At the r2SCAN+rVV10 on rev-vdW-DF2 geometries level, an ordered monolayer of the phosphonic acid C7H9O3P (R-PO(OH)2 → RPO3H* + ½ H2, R = benzyl) on Ir(111) (clean surface) (4.49 molecules/nm², 2 per cell) (remark: not checked against measurements; a thicker slab probably binds a little more strongly) shows a monolayer formation energy per molecule from the uncoated substrate and the vapor (negative values favorable) of -1.79 eV. At the optB88-vdW on rev-vdW-DF2 geometries level, an ordered monolayer of the carboxylic acid C7H6O2 (R-COOH → RCOO* + ½ H2, R = phenyl) on bare θ-TaN(0001), ending in Ta (3.36 molecules/nm², 1 per cell) (remark: not checked against measurements; the uncoated surface has a lower, rebuilt form; a carboxylate has bent over, and binds through its carbon too) shows a monolayer formation energy per molecule from the uncoated substrate and the vapor (negative values favorable) of -3.73 eV. According to optB88-vdW on rev-vdW-DF2 geometries, an ordered monolayer of the phosphonic acid C11H23O3P (R-PO(OH)2 → RPO3H* + ½ H2, R = undec-10-enyl) on pristine TiN(100) (3.74 molecules/nm², 1 per cell) (remark: not checked against measurements) has a monolayer formation energy per molecule from the uncoated substrate and the vapor (negative values favorable) of -4.44 eV. At the r2SCAN+rVV10 on rev-vdW-DF2 geometries level, an ordered monolayer of the carboxylic acid C12H22O2 (R-COOH → RCOO* + H*, R = undec-10-enyl, H* on a surface anion) on uncovered (110) surface of SnO<sub>2</sub> with the rutile structure (2.33 molecules/nm², 1 per cell) (remark: not checked against measurements; sensitive to the slab's thickness) shows a monolayer formation energy per molecule from the uncoated substrate and the vapor (negative values favorable) of -3.69 eV. At the rev-vdW-DF2 level, an ordered monolayer of the amine C12H27N (R-NH2 → RNH2*, R = dodecyl) on pristine RuO<sub>2</sub>(110) (3.4 molecules/nm², 2 per cell) (remark: not checked against measurements; r2SCAN+rVV10's magnetism here may be an artefact; without spin, though the layer may be magnetic) shows a monolayer formation energy per molecule from the uncoated substrate and the vapor (negative values favorable) of -2.82 eV and an energy change per unit area on reaction of the gas with the uncoated surface (negative if energy is released) of -9.6 eV/nm². At the BEEF-vdW on rev-vdW-DF2 geometries level, an ordered monolayer of the phosphonic acid C6H2F5O3P (R-PO(OH)2 → RPO3H* + ½ H2, R = pentafluorophenyl) on bare Au(111) (3.43 molecules per nm², 2 per cell) (remark: not checked against measurements; without the herringbone reconstruction) shows a monolayer formation energy per molecule from the uncoated substrate and the vapor (negative values favorable) of -0.32 eV and a work function of the bare surface of 5.37 eV. At the r2SCAN+rVV10 on rev-vdW-DF2 geometries level, an ordered monolayer of C6H6O (R-OH → RO* + H*, R = phenyl, H* on a surface anion) on bare monoclinic ZrO2(001) (2.48 molecules per nm², 2 per cell) (remark: not checked against measurements; the surface may rebuild to a lower form) shows a monolayer formation energy per molecule from the uncoated substrate and the vapor (negative values favorable) of -2.37 eV. According to BEEF-vdW on rev-vdW-DF2 geometries, an ordered monolayer of the thiol C8H18S (R-SH → RS* + ½ H2, R = octyl) on Nb(110) (clean surface) (5.21 molecules/nm², 2 per cell) (remark: not checked against measurements) has a monolayer formation energy per molecule from the uncoated substrate and the vapor (negative values favorable) of -2.62 eV and a work function of the bare surface of 4.69 eV. According to r2SCAN+rVV10 on rev-vdW-DF2 geometries, an ordered monolayer of the alkyne C12H5F17 (R-C≡CH → RCC* + ½ H2, R = 1H,1H,2H,2H-perfluorodecyl) on Ni(111) (clean surface) (2.75 molecules/nm², 1 per cell) (remark: not checked against measurements) has a monolayer formation energy per molecule from the uncoated substrate and the vapor (negative values favorable) of -2.79 eV and a work function of the bare surface of 5.01 eV. At the BEEF-vdW on rev-vdW-DF2 geometries level, an ordered monolayer of the thiol C10H5F17S (R-SH → RS* + ½ H2, R = 1H,1H,2H,2H-perfluorodecyl) on bare CoSi2(111), ending in a Si-Co-Si trilayer (2.73 molecules per nm², 1 per cell) (remark: not checked against measurements) shows a monolayer formation energy per molecule from the uncoated substrate and the vapor (negative values favorable) of -2.02 eV and a work function of the bare surface of 5.36 eV. According to optB88-vdW on rev-vdW-DF2 geometries, an ordered monolayer of the thiol C8H18S (R-SH → RS* + ½ H2, R = octyl) on bare WC(0001), ending in W (3.9 molecules/nm², 2 per cell) (remark: not checked against measurements) has a monolayer formation energy per molecule from the uncoated substrate and the vapor (negative values favorable) of -3.33 eV. At the r2SCAN+rVV10 on rev-vdW-DF2 geometries level, an ordered monolayer of the sulfonic acid C4H10O3S (R-SO3H → RSO3* + ½ H2, R = butyl) on Pt(111) (clean surface) (5 molecules/nm², 1 per cell) (remark: not checked against measurements; includes a rearrangement of the surface) shows a monolayer formation energy per molecule from the uncoated substrate and the vapor (negative values favorable) of -0.94 eV.